crystal  symmetry  system  theory  remark  result
polar orthorhombic (Pca21) HfO2 with La on 3.12% of the cation sites, Sc on 3.12% of the cation sites and compensating vacancies on 1.56% of the O sites  -  stress-free, one quasi-random Hf30LaScO63 cell, lowest unconstrained path found for polarization reversal in 32 formula units  HSE06 on r2SCAN+rVV10 geometries  not checked against measurements  polarisation switching barrier 59.9 meV per formula unit
InGaZnO4  P2/m, No. 10  P_{O}, Ga and Zn ordered in rows, charge +2, spin 1/2, on the O site with 2 Ga and 2 Zn at a mean 2.03 Å, about C1 symmetry, nucleus: O with 1 P at 1.61 Å and 1 In at 2.20 Å, 1.61 Å from the atom with the most spin  DD-PBE0 on HSE06 geometries  this charge is never the stable one; the sign means little, as η is near 1  e²qQ/h for ¹⁷O -6.29 MHz
W  Im-3m  Si migration by the vacancy mechanism, on W's site, paired with a vacancy of W  optB86b-vdW on r2SCAN geometries  the same calculation in r2SCAN missed its lab check on differences between solutes  intrinsic diffusion activation energy (equilibrium vacancies) 4.81 eV; extrinsic diffusion activation energy (fixed vacancy concentration) 1.54 eV
a-In-Zn-O (cation ratio In:Zn = 1:1)  -  O atom (bonded to 1 In and 3 Zn at 1.90 to 2.27 Å), quenched sample no. 1, free of defects  DFT-r2SCAN  such values missed their lab check; a learned potential made the glass  ¹⁷O quadrupolar coupling constant C_Q 3.61 MHz; η (EFG) 0.27
TiN(001)/m-ZrO2(010)/TiN(001) stack with 5.5 extra O atoms per nm²  -  Ti atom (bonded to 5 N at 1.96 to 2.16 Å and 1 O at 2.16 Å; bonded to the added O; 2.2 Å into the electrode from the electrode's outer plane) at O on N's site (4.3 Å into the electrode from the electrode's outer plane) in a stack  DFT-r2SCAN  one small model of the interface  topological (Bader) charge of Ti in the ground state 1.93 e
clean Cu(111)  -  reaction HfCp(NMe2)3 → C11H22HfN3* + H* (by C-H scission; HfCp(NMe2)3 = (cyclopentadienyl)tris(dimethylamido)hafnium) at a full inhibitor layer of trichloro(propyl)silane (bound by Si(nPr)Cl3 → SiC3H7Cl2* + Cl*; 2.0 per nm²), 1.48 nm² surface unit cell, gas-phase pressure of 10 Pa  transition-state theory on optB88-vdW//r2SCAN+rVV10  not checked against measurements; the inhibitors move aside, over an unknown barrier; with estimated vibrations  Arrhenius activation energy at 250 °C, relative to the adsorbed state 0.59 eV; base-10 logarithm of the unimolecular rate constant from the adsorbed state in s⁻¹ at 250 °C 7.0; log10 of the reaction probability at 250 °C -3.0
clean Si(001)-2x1  -  reaction SnH4(g) → SnH3* + H* (dissociative adsorption) at neighbouring atoms of two dimers in one row (bare Si and bare Si), lateral cell area of 2.36 nm²  r2SCAN+rVV10  -  d(Sn–Si) at the TS (bond formed) 3.39 angstrom; d(H–Si) at the TS (bond formed) 1.67 angstrom; d(Sn–H) at the TS (bond cleaved) 1.91 angstrom; lower bound on the imaginary frequency of the transition state 52 cm-1
an isolated pair of neutral Zr and Sn atoms  -  lowest electronic state found, relative to the separate atoms  scalar-relativistic CCSD(T)  not checked against measurements  E_int at R = 0.4 Å 5519.3 eV; E_int at R = 0.5 Å 2895.8 eV; E_int at R = 0.6 Å 1676.2 eV; E_int at R = 0.7 Å 995.2 eV; E_int at R = 0.8 Å 591.9 eV; E_int at R = 0.9 Å 365.0 eV